Calculated properties

wurtzite AlN (space group P63mc), Ba on Al's site, charge -1, no free-carrier scattering, 1e20 defects/cm³ | PBEsol (partly with r2SCAN force constants) + T-matrix and Boltzmann transport (remark: the same calculation in r2SCAN missed its lab check on dopants that give free carriers; the defect's scattering is probably a little low; from a small supercell, whose images affect the defect strongly) | 300 K lattice thermal conductivity k⊥c 89.6 W m-1 K-1 | lattice thermal conductivity along the c axis at 300 K 95.8 W m-1 K-1